Pt15Zn13Al4 (P4mm), slab: large / RPBE (remark: +4.57 eV and +3.29 eV on other faces) / adsorption energy of C less that of O by RPBE 4.17 eV